1. Li4SrAs2 (lithium strontium arsenide) [R-3m]: r2SCAN net magnetic moment 0.0 μB/atom
2. HgNbS2 [Pmc21]: r2SCAN+rVV10 net magnetic moment 0.0 μB/atom
3. Hf6Be22B (hafnium beryllium boride) [Fm-3m]: r2SCAN (remark: the magnetic order is undecided) net magnetic moment 0.1 μB/atom
4. Pd2O3F2 [C2/m]: r2SCAN net magnetic moment 0.0 μB/atom
5. Bi4Cd2O7I2 [P21]: r2SCAN+D4 net magnetic moment 0.0 μB/atom
6. Nb2SiS [P-6m2]: r2SCAN net magnetic moment 0.0 μB/atom
7. PdTe2 [Pa-3]: PBEsol net magnetic moment 0.0 μB/atom
8. Li2PdAt6 [P-31m]: r2SCAN+rVV10 net magnetic moment 0.0 μB/atom
9. Mg2InB3 [P-6m2]: r2SCAN net magnetic moment 0.0 μB/atom
10. Th-Pd compound Th3Pd4 [R-3]: r2SCAN net magnetic moment 0.0 μB/atom
11. K-Cd-Bi compound K4CdBi2 [R-3m]: r2SCAN+rVV10 net magnetic moment 0.0 μB/atom
12. Chevrel phase CaMo6S8: r2SCAN net magnetic moment 0.0 μB/atom
13. LiBiSn2Te4 [C2/m]: r2SCAN+rVV10 net magnetic moment 0.0 μB/atom
14. Mg2HfAl5B4 [P-6m2]: PBEsol net magnetic moment 0.0 μB/atom
15. Li-Pt-Cd compound LiPt2Cd [P4/mmm]: r2SCAN net magnetic moment 0.0 μB/atom
16. GeSb2Se3S [R3m]: r2SCAN+rVV10 net magnetic moment 0.0 μB/atom
17. CoRuS4 (cobalt ruthenium sulfide) [P2_1/c]: r2SCAN net magnetic moment 0.2 μB/atom
18. K3LuSi2O6(OH)2 [P-1]: r2SCAN net magnetic moment 0.0 μB/atom
19. LaNb6S8 (lanthanum niobium sulfide) [P-3]: r2SCAN+rVV10 net magnetic moment 0.0 μB/atom
20. In2TeBr [R-3m]: r2SCAN net magnetic moment 0.0 μB/atom
21. TlAg2AlTe4 [I-4]: r2SCAN+rVV10 net magnetic moment 0.0 μB/atom
22. La6InGa [P-6m2]: r2SCAN+rVV10 net magnetic moment 0.0 μB/atom
23. GeOsS [P2/m]: r2SCAN net magnetic moment 0.0 μB/atom
24. MoSi2O7 [C2]: r2SCAN net magnetic moment 0.0 μB/atom
25. Co2NiBeB2 [Cmcm]: r2SCAN net magnetic moment 0.0 μB/atom
26. LiNbOCl4 [C2]: r2SCAN+D4 net magnetic moment 0.0 μB/atom
27. KAlHF3 [P4bm]: r2SCAN+rVV10 net magnetic moment 0.0 μB/atom
28. CaTaN2 (calcium tantalum nitride) [R-3m]: r2SCAN+rVV10 net magnetic moment 0.0 μB/atom
29. InSeBr [R3m]: HSE06 net magnetic moment 0.0 μB/atom
30. LaBiO2Te [I4mm]: HSE06 net magnetic moment 0.0 μB/atom
31. Na4Ba5W7O28 (sodium barium tungsten oxide) [P-4]: r2SCAN net magnetic moment 0.0 μB/atom
32. Na2PbSeBr2 [I4/mmm]: optB86b-vdW net magnetic moment 0.0 μB/atom